PET-OMat-S (machine-learned potential) run on La₂Ir₄GeAs₃ [No. 115], Asᵢ⁰ center, vs. pure elements, 30 atoms/cell finished: E_f = 3.18 eV
rMS-RPBEl run on InGa₂N₂As [No. 156], V_Ga⁰ center (next to 4 N), vs. pure elements, 48 atoms/cell (remark: doubtful: it includes the strain energy of another functional's geometry) finished: E_f = 3.05 eV
optB86b-vdW run on CaAg₂Zn₂ [No. 139], V_Ag⁰ center, vs. pure elements, 25 atoms/cell (remark: doubtful: it includes the strain energy of another functional's geometry) finished: E_f = 0.71 eV
LDA run on Ra₂CaPtO₆ [No. 225], V_Ca⁰ center, vs. pure elements, 40 atoms/cell (remark: doubtful: it includes the strain energy of another functional's geometry) finished: E_f = 8.49 eV
optB88-vdW run on BaTeI [No. 12], V_Ba⁰ center, vs. pure elements, 30 atoms/cell (remark: doubtful: it includes the strain energy of another functional's geometry) finished: E_f = 5.35 eV
HSE06 run on Zr₃Ir₂NiZn₂Ga [No. 8], Ni_Zn⁰ center, vs. pure elements, 27 atoms/cell (remark: doubtful: it includes the strain energy of another functional's geometry) finished: E_f = 0.80 eV
HSE06 run on PtPd₈As₂ [No. 2], V_As⁰ center, vs. pure elements, 33 atoms/cell (remark: doubtful: it includes the strain energy of another functional's geometry) finished: E_f = 2.44 eV
vdW-DF-C09 run on AuAg₃ [No. 12], V_Au⁰ center, in the silver-rich limit, using a cell of 36 atoms (remark: doubtful: it includes the strain energy of another functional's geometry) finished: E_f = 1.32 eV
SCAN+rVV10 run on TaSn3S2Se6 [P3m1], neutral S vacancy (next to 3 Ta), 36-atom cell, from the pure elements (remark: doubtful: it includes the strain energy of another functional's geometry) finished: E_f = 2.62 eV
HSE06 run on Pb₄Cd₃S₅Te₂ [No. 1], V_Pb⁰ center (site 2 of 4), vs. pure elements, 28 atoms/cell (remark: doubtful: it includes the strain energy of another functional's geometry) finished: E_f = 1.96 eV
r2SCAN+SOC run on ordered LaZn₂Sn₀.₅Ge₁.₅ [No. 115], V_Ge⁰ center (5-fold site), vs. pure elements, 30 atoms/cell finished: E_f = 0.09 eV
HSE06 run on NaCaIrH₆ [No. 216], Hᵢ⁰ center, vs. pure elements, 72 atoms/cell (remark: doubtful: it includes the strain energy of another functional's geometry) finished: E_f = 2.60 eV